We ran WC on Heusler MnCo₂Si and found that its density of states within about 0.2 eV of the Fermi energy is 0.305 states/eV per atom, its ⟨v_F⟩ is 5.076 10⁵ m/s, its spin polarization near the Fermi level is 98.78 % and its maximum local spin moment is 2.858 Bohr magnetons. In experiments on MnCo2Si (Fm-3m), the ordered moment is 3.57 μB (Heusler, for Mn).
We ran DFT (PBEsol) on Y₃Ir₃Sn [Cmcm] and found that its minimum optical phonon frequency ω_min at the Γ point (imaginary modes negative) is 28.20 cm⁻¹.
We ran DFT (PBEsol) on Ti₄WC₂N₃ [R3m] and found that its cell volume per atom is 9.7 Å³ per atom.
When Co₇Ni₂Cu [P3m1] is calculated with CHGNet 0.3.0 (machine-learned potential), the cell volume per atom is 10.9 Å³ per atom.
We ran sX-LDA on an isolated sheet of ordered GeSe₀.₅Te₀.₅ and found that its calculated lowest direct band-gap energy E_dir is 0.939 eV.
We ran PET-OMat-S (machine-learned potential) on Ti9In2GaN3 [P-3m1] and found that its formation energy per atom is -0.93 eV/atom.
When Cu4Al2InBS8 [C2] (+1% biaxial strain in the (001) plane) is calculated with PET-OMAD-S (machine-learned potential), the cell volume per atom is 17.7 Å³ per atom.
We ran HSE06 hybrid DFT on Au₉CuAg₂ [Cmmm] (remark: doubtful: it includes the strain energy of another functional's geometry) and found that its formation energy per atom is -0.02 eV/atom.